According to DFT-r2SCAN, Ag2InGaSeTe3 in P1 has a bulk modulus of 46 GPa. According to DFT-PBEsol, Sc3Cd2InO8 in Cm has a bulk modulus of 147 GPa. According to MACE-MPA-0+D3(BJ) (machine-learned potential), CsSrBi in P4/nmm has a bulk modulus of 16 GPa. At the MACE-MPA-0 (machine-learned potential) level, La3CePt16In4 in P-43m shows a bulk modulus of 148 GPa. According to MACE-MPA-0 (machine-learned potential), HfTiNi2 in P21/m has a bulk modulus of 124 GPa. At the PET-MAD-S 1.6 (machine-learned potential) level, RhPt5Pd4 in P4/mmm shows a bulk modulus of 200 GPa. According to PET-OMat-S (machine-learned potential), LaY3Zn3Ga in R3m has a bulk modulus of 54 GPa. At the SevenNet-0 (machine-learned potential) level, Pd5Se in C2/m shows a bulk modulus of 129 GPa. According to DFT-PBEsol, Ba2CN2I2 in C2/m has a bulk modulus of 30 GPa. At the PET-OMat-S (machine-learned potential) level, Pt2Ni3B2 in C2/m shows a bulk modulus of 223 GPa. At the SevenNet-l3i5 (machine-learned potential) level, La3ZnAl3Si2 in P-62m shows a bulk modulus of 66 GPa. According to PET-MAD-S 1.6 (machine-learned potential), Pt2Pd3Cu in P4/mmm has a bulk modulus of 186 GPa. According to SevenNet-l3i5+D3(BJ) (machine-learned potential), NbVO5 in P4/nmm has a bulk modulus of 89 GPa. According to PET-MAD-S 1.6 (machine-learned potential), Nb12Cu3Pb in Fm-3 has a bulk modulus of 136 GPa. According to PET-OMat-S (machine-learned potential), Mg2HgZnS4 in I-42m has a bulk modulus of 57 GPa. According to DFT-PBEsol, ScMnRh2 in Fm-3m has a bulk modulus of 173 GPa.